Computed values

Mg2Ir2Zn3 [C2/m] by r2SCAN meta-GGA => number of 5d electrons per iridium atom in filled states 8.6, iridium 5d band centre (filled states only, Fermi level at zero) -2.52 eV, number of 3d electrons per zinc atom in filled states 10, zinc 3d band centre (filled states only, Fermi level at zero) -7.49 eV
hexagonal Zr$_5$Ge$_3$Si [P6$_3$/mcm] by r2SCAN meta-GGA => number of 4d electrons per zirconium atom in filled states 3.1, zirconium 4d band centre (filled states only, Fermi level at zero) -1.95 eV, number of 4s electrons per germanium atom in filled states 1.4, germanium 4s band centre (filled states only, Fermi level at zero) -8.69 eV, number of 4p electrons per germanium atom in filled states 3.0, germanium 4p band centre (filled states only, Fermi level at zero) -2.64 eV
UTl4Se5 [I4/m] by r2SCAN+rVV10 => number of 4p electrons per selenium atom in filled states 4.3, DOS-weighted average of E − E$_{VBM}$ over occupied Se 4p states -1.79 eV
orthorhombic Sr$_8$Pd$_3$In$_4$N$_5$ [Immm] by r2SCAN meta-GGA => number of 4d electrons per palladium atom in filled states 9.0, palladium 4d band centre (filled states only, Fermi level at zero) -2.84 eV, number of 5s electrons per indium atom in filled states 1.4, indium 5s band centre (filled states only, Fermi level at zero) -4.78 eV, number of 5p electrons per indium atom in filled states 2.1, indium 5p band centre (filled states only, Fermi level at zero) -2.32 eV
rhombohedral Pb$_2$CdUS$_6$ [R3] by r2SCAN+rVV10 => number of 5f electrons per uranium atom in filled states 2.8, DOS-weighted average of E − E$_{VBM}$ over occupied U 5f states -1.08 eV, number of 3p electrons per sulfur atom in filled states 4.6, DOS-weighted average of E − E$_{VBM}$ over occupied S 3p states -1.79 eV
monoclinic Zr(AsO$_4$)F [C2/m] by r2SCAN meta-GGA => number of 2p electrons per oxygen atom in filled states 4.9, DOS-weighted average of E − E$_{VBM}$ over occupied O 2p states -2.17 eV, number of 2p electrons per fluorine atom in filled states 5.6, DOS-weighted average of E − E$_{VBM}$ over occupied F 2p states -2.81 eV
CaMnCuAs2 [I-4m2] by r2SCAN meta-GGA => number of 3d electrons per manganese atom in filled states 5.6, manganese 3d band centre (filled states only, Fermi level at zero) -3.32 eV, number of 3d electrons per copper atom in filled states 9.7, copper 3d band centre (filled states only, Fermi level at zero) -3.22 eV, number of 4s electrons per arsenic atom in filled states 1.8, arsenic 4s band centre (filled states only, Fermi level at zero) -11.36 eV
tetragonal HoGa$_6$ [P4/nbm] by r2SCAN meta-GGA => number of 5d electrons per holmium atom in filled states 2.2, holmium 5d band centre (filled states only, Fermi level at zero) -2.65 eV, number of 4s electrons per gallium atom in filled states 1.0, gallium 4s band centre (filled states only, Fermi level at zero) -6.55 eV, number of 4p electrons per gallium atom in filled states 2.0, gallium 4p band centre (filled states only, Fermi level at zero) -3.94 eV
triclinic C$_6$H$_4$O$_2$N$_2$ [P$\bar{1}$] by r2SCAN+rVV10 => number of 2p electrons per nitrogen atom in filled states 2.7, DOS-weighted average of E − E$_{VBM}$ over occupied N 2p states -5.65 eV
hexagonal Hf$_6$RuSb$_2$ [P$\bar{6}$2m] by r2SCAN meta-GGA => number of 5p electrons per antimony atom in filled states 3.6, antimony 5p band centre (filled states only, Fermi level at zero) -3.94 eV
tetragonal HfTi$_5$In$_4$ [P4/mmm] by r2SCAN meta-GGA => number of 5p electrons per indium atom in filled states 2.5, indium 5p band centre (filled states only, Fermi level at zero) -3.25 eV
Ba4Cu3ScO9 [Pm-3n] by r2SCAN meta-GGA => number of 2p electrons per oxygen atom in filled states 5.2, oxygen 2p band centre (filled states only, Fermi level at zero) -2.64 eV
hexagonal La$_6$PtTe$_2$ [P$\bar{6}$2m] by r2SCAN+rVV10 => number of 5d electrons per lanthanum atom in filled states 2.3, lanthanum 5d band centre (filled states only, Fermi level at zero) -1.75 eV, number of 4f electrons per lanthanum atom in filled states 0.1, lanthanum 4f band centre (filled states only, Fermi level at zero) -1.60 eV, number of 5d electrons per platinum atom in filled states 8.8, platinum 5d band centre (filled states only, Fermi level at zero) -3.62 eV
rhombohedral LaRh$_2$Pt [R$\bar{3}$m] by r2SCAN meta-GGA => number of 5d electrons per lanthanum atom in filled states 2.1, lanthanum 5d band centre (filled states only, Fermi level at zero) -2.71 eV, number of 4f electrons per lanthanum atom in filled states 0.2, lanthanum 4f band centre (filled states only, Fermi level at zero) -1.89 eV, number of 4d electrons per rhodium atom in filled states 8.2, rhodium 4d band centre (filled states only, Fermi level at zero) -2.35 eV
BaBAsS4 [Pnma] by r2SCAN+rVV10 => number of 5p electrons per barium atom in filled states 6.0, DOS-weighted average of E − E$_{VBM}$ over occupied Ba 5p states -11.91 eV, number of 2p electrons per boron atom in filled states 2.3, number of 4s electrons per arsenic atom in filled states 1.8, DOS-weighted average of E − E$_{VBM}$ over occupied As 4s states -9.72 eV, number of 4p electrons per arsenic atom in filled states 2.7
Pd5PtSn4 [Immm] by r2SCAN meta-GGA => number of 4d electrons per palladium atom in filled states 9.4, palladium 4d band centre (filled states only, Fermi level at zero) -3.09 eV, number of 5d electrons per platinum atom in filled states 9.1, platinum 5d band centre (filled states only, Fermi level at zero) -4.05 eV, number of 5s electrons per tin atom in filled states 1.4, tin 5s band centre (filled states only, Fermi level at zero) -7.95 eV
BaGaN [Cm] by r2SCAN meta-GGA => number of 2p electrons per nitrogen atom in filled states 3.6, nitrogen 2p band centre (filled states only, Fermi level at zero) -5.59 eV
orthorhombic Ca$_5$Sn$_2$Bi$_2$ [Cmce] by r2SCAN+rVV10 => number of 6p electrons per bismuth atom in filled states 4.8, bismuth 6p band centre (filled states only, Fermi level at zero) -1.54 eV
rhombohedral CaAgSeI [R$\bar{3}$m] by r2SCAN+rVV10 => number of 4d electrons per silver atom in filled states 9.9, DOS-weighted average of E − E$_{VBM}$ over occupied Ag 4d states -3.36 eV, number of 4p electrons per selenium atom in filled states 5.2, DOS-weighted average of E − E$_{VBM}$ over occupied Se 4p states -2.39 eV, number of 5p electrons per iodine atom in filled states 5.7, DOS-weighted average of E − E$_{VBM}$ over occupied I 5p states -1.82 eV
tetragonal CaInP [P4/nmm] by r2SCAN+rVV10 => number of 5s electrons per indium atom in filled states 1.2, indium 5s band centre (filled states only, Fermi level at zero) -5.22 eV, number of 5p electrons per indium atom in filled states 1.9, number of 3p electrons per phosphorus atom in filled states 4.5, phosphorus 3p band centre (filled states only, Fermi level at zero) -1.56 eV
monoclinic MoP$_4$ [C2/c] by r2SCAN meta-GGA => number of 4d electrons per molybdenum atom in filled states 5.6, molybdenum 4d band centre (filled states only, Fermi level at zero) -3.01 eV, number of 3p electrons per phosphorus atom in filled states 3.3, phosphorus 3p band centre (filled states only, Fermi level at zero) -5.38 eV
monoclinic Ag$_2$Sc$_2$PuS$_6$ [C2/m] by r2SCAN meta-GGA => number of 3p electrons per sulfur atom in filled states 4.7, DOS-weighted average of E − E$_{VBM}$ over occupied S 3p states -2.45 eV
orthorhombic GdCu$_2$ [Imma] by r2SCAN meta-GGA => number of 5d electrons per gadolinium atom in filled states 2.4, gadolinium 5d band centre (filled states only, Fermi level at zero) -2.38 eV, number of 4f electrons per gadolinium atom in filled states 7.0, gadolinium 4f band centre (filled states only, Fermi level at zero) -5.39 eV, number of 3d electrons per copper atom in filled states 9.7, copper 3d band centre (filled states only, Fermi level at zero) -3.21 eV
tetragonal Nb$_9$Co$_4$Ge [I4/mcm] by r2SCAN meta-GGA => number of 4d electrons per niobium atom in filled states 4.3, niobium 4d band centre (filled states only, Fermi level at zero) -2.14 eV, number of 3d electrons per cobalt atom in filled states 7.7, cobalt 3d band centre (filled states only, Fermi level at zero) -2.18 eV, number of 4s electrons per germanium atom in filled states 1.2, germanium 4s band centre (filled states only, Fermi level at zero) -9.50 eV
rhombohedral Pb$_3$TeO$_6$ [R$\bar{3}$] by r2SCAN meta-GGA => number of 5p electrons per tellurium atom in filled states 1.3, DOS-weighted average of E − E$_{VBM}$ over occupied Te 5p states -5.38 eV, number of 2p electrons per oxygen atom in filled states 5.0, DOS-weighted average of E − E$_{VBM}$ over occupied O 2p states -2.62 eV
tetragonal Mn$_2$RhS$_4$ [P4$_1$22] by r2SCAN meta-GGA => number of 3d electrons per manganese atom in filled states 5.3, DOS-weighted average of E − E$_{VBM}$ over occupied Mn 3d states -3.13 eV, number of 4d electrons per rhodium atom in filled states 7.8, DOS-weighted average of E − E$_{VBM}$ over occupied Rh 4d states -2.78 eV, number of 3p electrons per sulfur atom in filled states 4.7, DOS-weighted average of E − E$_{VBM}$ over occupied S 3p states -3.62 eV
tetragonal SrRh$_2$Al$_2$ [P4/nmm] by r2SCAN meta-GGA => number of 4d electrons per rhodium atom in filled states 8.7, rhodium 4d band centre (filled states only, Fermi level at zero) -2.44 eV, number of 3p electrons per aluminum atom in filled states 2.0, aluminum 3p band centre (filled states only, Fermi level at zero) -2.87 eV
La3Co2(CN)2N [I4/mmm] by r2SCAN meta-GGA => number of 2p electrons per carbon atom in filled states 2.9, carbon 2p band centre (filled states only, Fermi level at zero) -5.50 eV, number of 2p electrons per nitrogen atom in filled states 3.8, nitrogen 2p band centre (filled states only, Fermi level at zero) -3.70 eV
Ba2Pd6SnP [R-3m] by r2SCAN meta-GGA => number of 5p electrons per tin atom in filled states 3.1, tin 5p band centre (filled states only, Fermi level at zero) -2.96 eV, number of 3p electrons per phosphorus atom in filled states 3.8, phosphorus 3p band centre (filled states only, Fermi level at zero) -4.43 eV
monoclinic Y$_2$NiGeO$_6$ [P2$_1$/c] by r2SCAN+U => number of 4d electrons per yttrium atom in filled states 1.2, DOS-weighted average of E − E$_{VBM}$ over occupied Y 4d states -3.04 eV, number of 3d electrons per nickel atom in filled states 8.2, DOS-weighted average of E − E$_{VBM}$ over occupied Ni 3d states -2.61 eV, number of 4s electrons per germanium atom in filled states 0.6, DOS-weighted average of E − E$_{VBM}$ over occupied Ge 4s states -7.64 eV
hexagonal La$_2$Mg$_{12}$Ag$_7$ [P$\bar{6}$] by r2SCAN meta-GGA => number of 5d electrons per lanthanum atom in filled states 2.6, lanthanum 5d band centre (filled states only, Fermi level at zero) -1.52 eV, number of 4f electrons per lanthanum atom in filled states 0.1, lanthanum 4f band centre (filled states only, Fermi level at zero) -1.36 eV, number of 4d electrons per silver atom in filled states 9.9, silver 4d band centre (filled states only, Fermi level at zero) -5.33 eV
Tl3Ce3HfS8 [R-3m] by r2SCAN+rVV10 => number of 5d electrons per hafnium atom in filled states 2.5, number of 3p electrons per sulfur atom in filled states 4.6, DOS-weighted average of E − E$_{VBM}$ over occupied S 3p states -3.31 eV